Within r2SCAN meta-GGA, CuPtPd$_{2}$ (Cmmm) is found to have a per-atom electron population of the occupied Pd(4d) states of 9.3, a mean energy of the filled palladium 4d states measured from the Fermi level of -2.76 eV, a per-atom electron population of the occupied Pt(5d) states of 9.0, a mean energy of the filled platinum 5d states measured from the Fermi level of -3.26 eV, a per-atom electron population of the occupied Cu(3d) states of 9.8 and a mean energy of the filled copper 3d states measured from the Fermi level of -1.88 eV. C4H7InO5 (Cmcm) was studied in r2SCAN+rVV10, where its per-atom electron population of the occupied C(2p) states equals 2.5, its C 2p-band center vs. VBM (occupied states) equals -4.22 eV, its per-atom electron population of the occupied O(2p) states equals 4.7 and its O 2p-band center vs. VBM (occupied states) equals -2.70 eV. Within r2SCAN+rVV10, Cs$_{2}$Se (Pnma) is found to have a per-atom electron population of the occupied Cs(5p) states of 5.9, a Cs 5p-band center vs. VBM (occupied states) of -8.55 eV, a per-atom electron population of the occupied Se(4p) states of 5.4 and a Se 4p-band center vs. VBM (occupied states) of -0.38 eV. Within r2SCAN meta-GGA, ZnRhV (P4/nmm) is found to have a per-atom electron population of the occupied V(3d) states of 3.9, a mean energy of the filled vanadium 3d states measured from the Fermi level of -2.48 eV, a per-atom electron population of the occupied Rh(4d) states of 8.4, a mean energy of the filled rhodium 4d states measured from the Fermi level of -3.58 eV, a per-atom electron population of the occupied Zn(3d) states of 10 and a mean energy of the filled zinc 3d states measured from the Fermi level of -7.92 eV. Within r2SCAN+rVV10, C$_{10}$H$_{5}$FO$_{3}$ (P$\bar{1}$) is found to have a per-atom electron population of the occupied C(2p) states of 2.5, a C 2p-band center vs. VBM (occupied states) of -4.95 eV, a per-atom electron population of the occupied H(1s) states of 0.7, a H 1s-band center vs. VBM (occupied states) of -5.72 eV, a per-atom electron population of the occupied O(2p) states of 4.4 and an O 2p-band center vs. VBM (occupied states) of -3.89 eV. Within r2SCAN meta-GGA, Mn$_{12}$Ti (P$\bar{4}$m2) is found to have a per-atom electron population of the occupied Ti(3d) states of 2.9, a mean energy of the filled titanium 3d states measured from the Fermi level of -1.15 eV, a per-atom electron population of the occupied Mn(3d) states of 5.6 and a mean energy of the filled manganese 3d states measured from the Fermi level of -3.25 eV. AgCu$_{4}$Sc$_{5}$ (P4/mmm) was studied in r2SCAN meta-GGA, where its per-atom electron population of the occupied Sc(3d) states equals 1.9, its mean energy of the filled scandium 3d states measured from the Fermi level equals -1.86 eV, its per-atom electron population of the occupied Cu(3d) states equals 9.7, its mean energy of the filled copper 3d states measured from the Fermi level equals -3.37 eV, its per-atom electron population of the occupied Ag(4d) states equals 9.7 and its mean energy of the filled silver 4d states measured from the Fermi level equals -5.38 eV. Within r2SCAN meta-GGA, Sc2TaRu5Si2 (P4/mbm) is found to have a per-atom electron population of the occupied Si(3p) states of 2.7 and a mean energy of the filled silicon 3p states measured from the Fermi level of -4.20 eV. Ru$_{2}$MgSrO$_{8}$ (P$\bar{3}$m1) was studied in r2SCAN meta-GGA, where its per-atom electron population of the occupied Ru(4d) states equals 5.4, its Ru 4d-band center vs. VBM (occupied states) equals -5.80 eV, its per-atom electron population of the occupied O(2p) states equals 4.9 and its O 2p-band center vs. VBM (occupied states) equals -3.96 eV. Within r2SCAN+U, Ti$_{2}$SnP$_{3}$O$_{12}$ (R$\bar{3}$c) is found to have a per-atom electron population of the occupied P(3p) states of 1.0, a P 3p-band center vs. VBM (occupied states) of -7.89 eV, a per-atom electron population of the occupied O(2p) states of 5.0 and an O 2p-band center vs. VBM (occupied states) of -5.65 eV. Within r2SCAN+U, CrSnRuO6 (P42nm) is found to have a per-atom electron population of the occupied Cr(3d) states of 4.0, a Cr 3d-band center vs. VBM (occupied states) of -2.52 eV, a per-atom electron population of the occupied Sn(5s) states of 0.6, a Sn 5s-band center vs. VBM (occupied states) of -7.36 eV, a per-atom electron population of the occupied Sn(5p) states of 0.8 and a Sn 5p-band center vs. VBM (occupied states) of -5.15 eV. K2Pb4Si8O21 (P-1) was studied in r2SCAN meta-GGA, where its per-atom electron population of the occupied K(3p) states equals 6.0, its K 3p-band center vs. VBM (occupied states) equals -12.00 eV, its per-atom electron population of the occupied Pb(6s) states equals 1.8, its Pb 6s-band center vs. VBM (occupied states) equals -5.08 eV, its per-atom electron population of the occupied Pb(6p) states equals 1.0 and its Pb 6p-band center vs. VBM (occupied states) equals -2.78 eV. Within r2SCAN meta-GGA, InRh$_{4}$Y$_{5}$ (P4/mmm) is found to have a per-atom electron population of the occupied Y(4d) states of 2.0, a mean energy of the filled yttrium 4d states measured from the Fermi level of -2.43 eV, a per-atom electron population of the occupied Rh(4d) states of 8.4, a mean energy of the filled rhodium 4d states measured from the Fermi level of -2.49 eV, a per-atom electron population of the occupied In(5s) states of 1.2 and a mean energy of the filled indium 5s states measured from the Fermi level of -5.68 eV. GaIn$_{3}$Au$_{2}$ (P$\bar{4}$m2) was studied in r2SCAN meta-GGA, where its per-atom electron population of the occupied Ga(4s) states equals 1.3, its mean energy of the filled gallium 4s states measured from the Fermi level equals -5.85 eV, its per-atom electron population of the occupied Ga(4p) states equals 2.0 and its mean energy of the filled gallium 4p states measured from the Fermi level equals -3.46 eV. PtAuSn6 (C2/m) was studied in r2SCAN meta-GGA, where its per-atom electron population of the occupied Pt(5d) states equals 9.0, its mean energy of the filled platinum 5d states measured from the Fermi level equals -3.68 eV, its per-atom electron population of the occupied Au(5d) states equals 9.5, its mean energy of the filled gold 5d states measured from the Fermi level equals -5.28 eV, its per-atom electron population of the occupied Sn(5s) states equals 1.6 and its mean energy of the filled tin 5s states measured from the Fermi level equals -6.96 eV. In$_{2}$ZnRh$_{2}$ (Immm) was studied in r2SCAN meta-GGA, where its per-atom electron population of the occupied In(5p) states equals 2.1 and its mean energy of the filled indium 5p states measured from the Fermi level equals -3.55 eV. Within r2SCAN meta-GGA, Cu$_{3}$OF$_{5}$ (P1) is found to have a per-atom electron population of the occupied Cu(3d) states of 9.0, a mean energy of the filled copper 3d states measured from the Fermi level of -2.62 eV, a per-atom electron population of the occupied O(2p) states of 5.0, a mean energy of the filled oxygen 2p states measured from the Fermi level of -2.78 eV, a per-atom electron population of the occupied F(2p) states of 5.7 and a mean energy of the filled fluorine 2p states measured from the Fermi level of -4.56 eV. PdPt2 (I4/mmm) was studied in r2SCAN meta-GGA, where its per-atom electron population of the occupied Pd(4d) states equals 9.2, its mean energy of the filled palladium 4d states measured from the Fermi level equals -2.83 eV, its per-atom electron population of the occupied Pt(5d) states equals 8.9 and its mean energy of the filled platinum 5d states measured from the Fermi level equals -3.27 eV. VO$_{5}$As (P2$_{1}$/c) was studied in r2SCAN meta-GGA, where its per-atom electron population of the occupied O(2p) states equals 4.8 and its O 2p-band center vs. VBM (occupied states) equals -2.33 eV. Within r2SCAN+rVV10, C$_{6}$H$_{6}$F$_{4}$N$_{2}$O$_{3}$ (P2$_{1}$) is found to have a per-atom electron population of the occupied C(2p) states of 2.1, a C 2p-band center vs. VBM (occupied states) of -6.34 eV, a per-atom electron population of the occupied H(1s) states of 0.5, a H 1s-band center vs. VBM (occupied states) of -6.57 eV, a per-atom electron population of the occupied O(2p) states of 4.7 and an O 2p-band center vs. VBM (occupied states) of -3.47 eV. SnAu$_{6}$Li$_{5}$ (Immm) was studied in r2SCAN meta-GGA, where its per-atom electron population of the occupied Au(5d) states equals 9.8, its mean energy of the filled gold 5d states measured from the Fermi level equals -4.50 eV, its per-atom electron population of the occupied Sn(5s) states equals 1.6, its mean energy of the filled tin 5s states measured from the Fermi level equals -7.49 eV, its per-atom electron population of the occupied Sn(5p) states equals 3.2 and its mean energy of the filled tin 5p states measured from the Fermi level equals -3.68 eV. IrRh$_{3}$K$_{4}$Se$_{8}$ (R$\bar{3}$m) was studied in r2SCAN meta-GGA, where its per-atom electron population of the occupied Se(4p) states equals 4.6 and its Se 4p-band center vs. VBM (occupied states) equals -3.09 eV. Within r2SCAN+rVV10, C$_{26}$H$_{32}$N$_{2}$ (P$\bar{1}$) is found to have a per-atom electron population of the occupied C(2p) states of 2.8, a C 2p-band center vs. VBM (occupied states) of -5.31 eV, a per-atom electron population of the occupied H(1s) states of 0.7, a H 1s-band center vs. VBM (occupied states) of -5.57 eV, a per-atom electron population of the occupied N(2p) states of 3.4 and a N 2p-band center vs. VBM (occupied states) of -4.02 eV. Within r2SCAN meta-GGA, Ir$_{4}$TiY$_{2}$P$_{3}$ (P$\bar{4}$m2) is found to have a per-atom electron population of the occupied P(3p) states of 3.6 and a mean energy of the filled phosphorus 3p states measured from the Fermi level of -5.42 eV. Nb$_{2}$AgSe$_{2}$S$_{4}$ (C2/m) was studied in r2SCAN+rVV10, where its per-atom electron population of the occupied Ag(4d) states equals 9.6, its mean energy of the filled silver 4d states measured from the Fermi level equals -5.15 eV, its per-atom electron population of the occupied Nb(4d) states equals 3.9, its per-atom electron population of the occupied Se(4p) states equals 4.3, its mean energy of the filled selenium 4p states measured from the Fermi level equals -3.03 eV and its per-atom electron population of the occupied S(3p) states equals 4.4. Within r2SCAN meta-GGA, Au$_{2}$KCs$_{3}$O (Immm) is found to have a per-atom electron population of the occupied Cs(5p) states of 6.0, a Cs 5p-band center vs. VBM (occupied states) of -9.45 eV, a per-atom electron population of the occupied K(3p) states of 6.0, a K 3p-band center vs. VBM (occupied states) of -14.48 eV, a per-atom electron population of the occupied Au(5d) states of 10 and an Au 5d-band center vs. VBM (occupied states) of -3.46 eV. Within r2SCAN meta-GGA, Ag$_{2}$La$_{5}$Si$_{2}$ (Cmce) is found to have a per-atom electron population of the occupied Si(3p) states of 2.9 and a mean energy of the filled silicon 3p states measured from the Fermi level of -2.05 eV. Within r2SCAN+rVV10, RuBaSi (Cmcm) is found to have a per-atom electron population of the occupied Ba(5p) states of 6.0, a mean energy of the filled barium 5p states measured from the Fermi level of -14.03 eV, a per-atom electron population of the occupied Ru(4d) states of 7.7, a mean energy of the filled ruthenium 4d states measured from the Fermi level of -2.40 eV, a per-atom electron population of the occupied Si(3p) states of 3.0 and a mean energy of the filled silicon 3p states measured from the Fermi level of -2.94 eV. Within r2SCAN meta-GGA, InCuTeO$_{6}$ (P4$_{2}$nm) is found to have a per-atom electron population of the occupied Cu(3d) states of 8.9, a Cu 3d-band center vs. VBM (occupied states) of -3.60 eV, a per-atom electron population of the occupied In(5s) states of 0.5, an In 5s-band center vs. VBM (occupied states) of -5.49 eV, a per-atom electron population of the occupied In(5p) states of 0.7 and an In 5p-band center vs. VBM (occupied states) of -3.86 eV. Within r2SCAN meta-GGA, Ni5Pt2 (C2/m) is found to have a per-atom electron population of the occupied Ni(3d) states of 8.8, a mean energy of the filled nickel 3d states measured from the Fermi level of -2.20 eV, a per-atom electron population of the occupied Pt(5d) states of 9.0 and a mean energy of the filled platinum 5d states measured from the Fermi level of -3.95 eV. C13H17NO2Se (P-1) was studied in r2SCAN+rVV10, where its per-atom electron population of the occupied N(2p) states equals 3.4, its N 2p-band center vs. VBM (occupied states) equals -6.33 eV, its per-atom electron population of the occupied Se(4p) states equals 4.4 and its Se 4p-band center vs. VBM (occupied states) equals -1.09 eV. Tl$_{3}$TeS$_{3}$ (C2/m) was studied in r2SCAN+rVV10, where its per-atom electron population of the occupied Tl(6s) states equals 1.8, its mean energy of the filled thallium 6s states measured from the Fermi level equals -4.63 eV, its per-atom electron population of the occupied Tl(6p) states equals 1.1, its per-atom electron population of the occupied Te(5s) states equals 1.9, its mean energy of the filled tellurium 5s states measured from the Fermi level equals -11.47 eV and its per-atom electron population of the occupied Te(5p) states equals 3.5.